DFT results

According to HISS, an O vacancy near the interface of nitrided SiO2 on the polar faces of 4H-SiC (2.3 Å into the amorphous SiO2 from interface 2, the C face, (000-1), of 4H-SiC against nitrided SiO2, at a site bonded to 2 Si) (remark: one site in one model; shallow levels aren't counted) has a q(E_F = E_VBM), 4H-SiC of 2 e and a stable defect charge in the n-type limit (E_F = E_CBM) of 4H-SiC of 0.00 e.